First-principles data

r2SCAN+rVV10 with spin–orbit coupling run on Pd_Se defect in a free-standing 2H-WSe2 monolayer (remark: such values missed their lab check) finished: (0/-1) CTL above the VBM = 1.53 eV, (0/-1) CTL below the CBM = -0.12 eV, CTL (0/-1) w.r.t. vacuum = -3.56 eV
scalar-relativistic CCSD(T) run on an isolated pair of neutral Li and Te atoms, lowest electronic state found, relative to the separate atoms (remark: not checked against measurements) finished: interaction potential at an internuclear distance of 0.1 Å = 10378.5 eV, interaction potential at an internuclear distance of 0.125 Å = 7169.9 eV, interaction potential at an internuclear distance of 0.15 Å = 5240.0 eV, interaction potential at an internuclear distance of 0.2 Å = 3122.0 eV, interaction potential at an internuclear distance of 0.25 Å = 1992.6 eV, interaction potential at an internuclear distance of 0.3 Å = 1321.6 eV